[HSE06] monoclinic Zn3Mo2O9 in No. 11: strongest Raman line above 50 cm⁻¹ in HSE06 = 1001 cm⁻¹, scattering efficiency of the strongest Raman line above 50 cm⁻¹ in HSE06 = 165.3 10⁻⁹ per cm and steradian, scattering efficiency of all the Raman lines above 50 cm⁻¹, longitudinal ones aside, in HSE06 = 528.5 10⁻⁹ per cm and steradian, share of the strongest Raman line in the spectrum's area, in HSE06 = 31 %, highest vibration at Γ, without the longitudinal shift, in HSE06 = 1010 cm⁻¹
[HSE06] cubic Mg3ZnTe4 in No. 215: strongest Raman line above 50 cm⁻¹ in HSE06 = 58 cm⁻¹, scattering efficiency of the strongest Raman line above 50 cm⁻¹ in HSE06 = 43.2 10⁻⁹ per cm and steradian, scattering efficiency of all the Raman lines above 50 cm⁻¹, longitudinal ones aside, in HSE06 = 82.6 10⁻⁹ per cm and steradian, share of the strongest Raman line in the spectrum's area, in HSE06 = 52 %, highest vibration at Γ, without the longitudinal shift, in HSE06 = 275 cm⁻¹
[HSE06+D3] orthorhombic SiNCl in No. 29: strongest Raman line above 50 cm⁻¹ in HSE06 = 272 cm⁻¹, scattering efficiency of the strongest Raman line above 50 cm⁻¹ in HSE06 = 142.7 10⁻⁹ per cm and steradian, scattering efficiency of all the Raman lines above 50 cm⁻¹, longitudinal ones aside, in HSE06 = 283.5 10⁻⁹ per cm and steradian, share of the strongest Raman line in the spectrum's area, in HSE06 = 50 %, highest vibration at Γ, without the longitudinal shift, in HSE06 = 1020 cm⁻¹